Simulation summary

At the r2SCAN+rVV10 level, a Cl atom (bonded to Mo; one of 2 alike) of intact adsorbed MoO2Cl2 on Si(100)-(2×1), with one OH and one H on each dimer, and every OH on the same side of the row (coverage 0.85 per nm²) (remark: at best metastable, as a reacted form is lower) shows a bond length Cl-Mo of 2.32 Å and a height above the adsorbate-free surface's top heavy atom of 2.0 Å.
At the r2SCAN+rVV10 level, a Cl atom (in Cl2HMoO; bonded to Mo; one of 2 alike) of reacted MoO2Cl2 (split into Cl2HMoO (with H from the slab, on Ge) and O (on Si)) on Si<sub>0.5</sub>Ge<sub>0.5</sub>(100)(2×1) surface with one hydrogen atom bonded to each end of every dimer (at a coverage of 0.82/nm²) (remark: one random arrangement of the alloy; other products may be lower) shows a bond length Cl-Mo of 2.27 Å and a height above the adsorbate-free surface's top heavy atom of 3.5 Å.
According to r2SCAN+rVV10, a Cl atom (bonded to Mo) of intact adsorbed MoCl5 on clean Co(0001) (at a coverage of 1.19/nm²) (remark: at best metastable, as a reacted form is lower) has a bond length Cl-Mo of 2.33 Å and a height above the adsorbate-free surface's top heavy atom of 4.5 Å.
According to r2SCAN+rVV10, a Cl atom (in Cl3H3MoN2; bonded to Mo; accepting 2 H bonds from O) of the adsorbed product of the step O-MoCl4* + N2H4 → O-MoCl3(NHNH2)* + HCl (earlier: MoCl5 binds at O-H and loses Cl as HCl) on SiO<sub>2</sub>(101) (α-cristobalite, single SiOH: 4.9 nm⁻²) (at a coverage of 0.61/nm²) (remark: the product may have lower forms) has a bond length Cl-Mo of 2.43 Å, a shortest hydrogen-bond length from H to its acceptor (accepted from O) of 2.28 Å and a height above the adsorbate-free surface's top heavy atom of 1.9 Å.
At the r2SCAN+rVV10 level, a Cl atom (in Cl3MoO; bonded to Mo, and to 3 W of the surface) of the adsorbed product of the step MoOCl4 → MoOCl3* + Cl* on bare W(110) (coverage 0.88 per nm²) (remark: not fully relaxed in its magnetic state; the product may have lower forms) shows a bond length Cl-Mo of 2.56 Å, a shortest bond length Cl-W (to the surface) of 2.53 Å, a longest bond length Cl-W (to the surface) of 2.89 Å and a height above the adsorbate-free surface's top heavy atom of 2.1 Å.
At the r2SCAN+rVV10 level, a Cl atom (in Cl2MoO; bonded to Mo, and to Ru of the surface) of the adsorbed product of the step MoO2Cl2 → MoOCl2* + O* on clean Ru(0001) (at a coverage of 0.99/nm²) (remark: the product may have lower forms) shows a bond length Cl-Mo of 2.39 Å, a bond length Cl-Ru (to the surface) of 2.42 Å and a height above the adsorbate-free surface's top heavy atom of 2.5 Å.
At the r2SCAN+rVV10 level, a Cl atom (in Cl2MoO; bonded to Mo; one of 2 alike) of the adsorbed product of the step MoO2Cl2 → MoOCl2* + O* on clean Pt(111) (at a coverage of 0.94/nm²) (remark: the program warned about the relaxation's electronic state; the product may have lower forms) shows a bond length Cl-Mo of 2.28 Å and a height above the adsorbate-free surface's top heavy atom of 3.0 Å.
At the r2SCAN+rVV10 level, a Cl atom (bonded to Mo, and to Zn of the surface) of intact adsorbed MoO2Cl2 on clean surface of InGaZnO<sub>4</sub> in the amorphous phase (at a coverage of 0.86/nm²) (remark: one small patch, and a learned potential made the glass; partly dissociated, with a bond stretched by over 18%; at best metastable, as a reacted form is lower) shows a bond length Cl-Mo of 2.44 Å, a bond length Cl-Zn (to the surface) of 2.34 Å and a height above the adsorbate-free surface's top heavy atom of 0.6 Å.